First-principles data

C2GeSi in #187, applied [11-20]–[0001] shear of +0.75% by PBE+D3 -> strain energy per atom 0.013 meV per atom, shear stress τ 0.039 GPa
MgO in #225, -0.5% biaxial strain parallel to (001) by rigid-ion Morse (force field) -> strain energy per atom 0.495 meV per atom, average of the two in-plane principal stresses (tension taken as positive) -1.684 GPa
Li3Sb in #225, applied [001]–[110] shear of +5.4% by CHGNet 0.3.0 (machine-learned potential) -> strain energy per atom 2.468 meV per atom, shear stress τ 0.892 GPa
NaInSe2 in R-3m, -3.6% biaxial strain in the (0001) plane by SevenNet-l3i5 (machine-learned potential) -> strain energy per atom 19.30 meV per atom, average of the two in-plane principal stresses (tension taken as positive) -3.639 GPa
BN in #216, under uniaxial strain of +2.4% in the [001] direction by PET-OMat-S (machine-learned potential) -> strain energy per atom 6.990 meV per atom, uniaxial stress σ (positive in tension) 16.24 GPa
wurtzite GaN in #186, (0001) in-plane biaxial strain of -2.25%, no out-of-plane cell relaxation by PBEsol+D3 -> strain energy per atom 20.63 meV per atom, average of the two in-plane principal stresses (tension taken as positive) -12.56 GPa
zinc-blende AlAs, (110) in-plane biaxial strain of +1.5%, no out-of-plane cell relaxation by DFT (PBE) -> strain energy per atom 5.177 meV per atom, average of the two in-plane principal stresses (tension taken as positive) 2.322 GPa
zinc-blende GeSi in #216, (001) in-plane biaxial strain of -1.5%, no out-of-plane cell relaxation by Tersoff (force field) -> strain energy per atom 6.200 meV per atom, average of the two in-plane principal stresses (tension taken as positive) -3.213 GPa